Compound & Symmetry & Case & Method & Remark & Result \\
\hline
CaPd5 & P6/mmm & no grain boundaries, completely diffuse surface scattering, orientation average & RPBE + a Boltzmann size-effect model & not checked against measurements; its bulk resistivity comes from a calculation that missed its lab check & thin-film resistivity at 295 K and 5 nm thickness 33.0 μΩ·cm; thin-film resistivity at 295 K and 10 nm thickness 27.2 μΩ·cm; thin-film resistivity at 295 K and 20 nm thickness 24.2 μΩ·cm; thin-film resistivity at 295 K and 50 nm thickness 22.5 μΩ·cm \\
anti-NiAs-type RhB & - & (11-20) surface orientation, in-plane transport direction orthogonal to [0001], no grain boundaries, purely diffuse surface scattering & r2SCAN + a Boltzmann size-effect model & not checked against measurements; its bulk resistivity comes from a calculation that missed its lab check & thin-film resistivity at 295 K and 5 nm thickness 28.7 μΩ·cm; thin-film resistivity at 295 K and 10 nm thickness 19.3 μΩ·cm; thin-film resistivity at 295 K and 20 nm thickness 14.1 μΩ·cm \\
Cu3Ti-type Cu3Sn & - & upper face (111), I along [10-1], single grain, diffuse surfaces (p = 0), lattice parameters with a less than b & r2SCAN + a Boltzmann size-effect model & not checked against measurements; its bulk resistivity comes from a calculation that missed its lab check & thin-film resistivity at 295 K and 5 nm thickness 15.8 μΩ·cm; thin-film resistivity at 295 K and 10 nm thickness 11.3 μΩ·cm; thin-film resistivity at 295 K and 20 nm thickness 8.75 μΩ·cm \\
D022 Al3Ta & I4/mmm & D0_22 structure, (101) single crystal, transport along [010], fully diffuse surface scattering (p = 0) & r2SCAN + a Boltzmann size-effect model & not checked against measurements; its bulk resistivity comes from a calculation that missed its lab check & thin-film resistivity at 295 K and 5 nm thickness 88.9 μΩ·cm; thin-film resistivity at 295 K and 10 nm thickness 59.7 μΩ·cm; thin-film resistivity at 295 K and 20 nm thickness 42.8 μΩ·cm \\
D022 VNi3 & - & (001) single crystal, transport along [100], fully diffuse surface scattering (p = 0) & r2SCAN + a Boltzmann size-effect model & not checked against measurements; its bulk resistivity comes from a calculation that missed its lab check & thin-film resistivity at 295 K and 5 nm thickness 25.7 μΩ·cm; thin-film resistivity at 295 K and 10 nm thickness 20.1 μΩ·cm; thin-film resistivity at 295 K and 20 nm thickness 16.9 μΩ·cm \\
ScCu2 & I4/mmm & (111) single crystal, transport along [1-10], fully diffuse surface scattering (p = 0) & r2SCAN + a Boltzmann size-effect model & not checked against measurements; its bulk resistivity comes from a calculation that missed its lab check & thin-film resistivity at 295 K and 5 nm thickness 29.3 μΩ·cm; thin-film resistivity at 295 K and 10 nm thickness 20.7 μΩ·cm; thin-film resistivity at 295 K and 20 nm thickness 16.1 μΩ·cm \\
HfRh3 & Pm-3m & averaged over orientations, single crystal with fully diffuse surfaces & RPBE + a Boltzmann size-effect model & not checked against measurements; its bulk resistivity comes from a calculation that missed its lab check & thin-film resistivity at 295 K and 5 nm thickness 21.3 μΩ·cm; thin-film resistivity at 295 K and 10 nm thickness 17.3 μΩ·cm; thin-film resistivity at 295 K and 20 nm thickness 15.3 μΩ·cm; thin-film resistivity at 295 K and 50 nm thickness 14.1 μΩ·cm \\
TiPt8 & I4/mmm & (001) top surface, current in that plane and perpendicular to [100], single crystal with fully diffuse surfaces & r2SCAN + a Boltzmann size-effect model & not checked against measurements; its bulk resistivity comes from a calculation that missed its lab check & thin-film resistivity at 295 K and 5 nm thickness 21.4 μΩ·cm; thin-film resistivity at 295 K and 10 nm thickness 17.3 μΩ·cm; thin-film resistivity at 295 K and 20 nm thickness 15.0 μΩ·cm \\
L12 NbZn3 & Pm-3m & (111) surface orientation, in-plane transport direction orthogonal to [10-1], no grain boundaries, purely diffuse surface scattering & r2SCAN + a Boltzmann size-effect model & not checked against measurements; its bulk resistivity comes from a calculation that missed its lab check & thin-film resistivity at 295 K and 5 nm thickness 21.8 μΩ·cm; thin-film resistivity at 295 K and 10 nm thickness 17.2 μΩ·cm; thin-film resistivity at 295 K and 20 nm thickness 14.5 μΩ·cm \\
beta-MoB & Cmcm & (110) single crystal, transport along [001], fully diffuse surface scattering (p = 0) & r2SCAN + a Boltzmann size-effect model & not checked against measurements; its bulk resistivity comes from a calculation that missed its lab check & thin-film resistivity at 295 K and 5 nm thickness 16.2 μΩ·cm; thin-film resistivity at 295 K and 10 nm thickness 13.1 μΩ·cm; thin-film resistivity at 295 K and 20 nm thickness 11.5 μΩ·cm \\
C15 Al2Sc & Fd-3m & (110) single crystal, transport along [1-10], fully diffuse surface scattering (p = 0) & r2SCAN + a Boltzmann size-effect model & not checked against measurements; its bulk resistivity comes from a calculation that missed its lab check & thin-film resistivity at 295 K and 5 nm thickness 30.3 μΩ·cm; thin-film resistivity at 295 K and 10 nm thickness 23.1 μΩ·cm; thin-film resistivity at 295 K and 20 nm thickness 19.3 μΩ·cm \\
C49 TiSi2 & Cmcm & no grain boundaries, completely diffuse surface scattering, orientation average & r2SCAN + a Boltzmann size-effect model & not checked against measurements; its bulk resistivity comes from a calculation that missed its lab check & thin-film resistivity at 295 K and 5 nm thickness 47.8 μΩ·cm; thin-film resistivity at 295 K and 10 nm thickness 35.1 μΩ·cm; thin-film resistivity at 295 K and 20 nm thickness 28.1 μΩ·cm; thin-film resistivity at 295 K and 50 nm thickness 23.7 μΩ·cm \\